| Compound | Symmetry | Case | Functional | Specific surface energy [J/m²] |
|---|---|---|---|---|
| WRh$_3$ | Pm-3m, No. 221 | (111) surface, 11.0 Å slab | PET-OMAD-S (machine-learned potential) | 2.30 |